Task: estimate the DD-PBE0 on HSE06 geometries result for the copper–vacancy complex (Cu_Zn–V_Zn) in zinc oxide (charge -2, spin 1/2, about Cs symmetry).
Answer: summed spin population Σρ(Cu) 0.75 electrons, summed spin population Σρ(O) 0.24 electrons and summed spin population Σρ(Zn) 0.01 electrons

Q: What does r²SCAN on HSE06 geometries give for the nitrogen–copper complex (N_O–Cu_i) in quartz (silica) in P3221 (charge +1, spin 1/2, about C1 symmetry)?
A: The summed spin population Σρ(Cu) is 0.56 electrons, the summed spin population Σρ(N) is 0.27 electrons, the summed spin population Σρ(O) is 0.16 electrons and the summed spin population Σρ(Si) is 0.01 electrons.

Q: What does DD-PBE0 on HSE06 geometries give for copper incorporated on the titanium sublattice (Cu_Ti) in anatase titanium dioxide in I41/amd (charge -2, spin 1/2, about C2v symmetry)?
A: The summed spin population Σρ(Cu) is 0.74 electrons, the summed spin population Σρ(O) is 0.22 electrons and the summed spin population Σρ(Ti) is 0.04 electrons.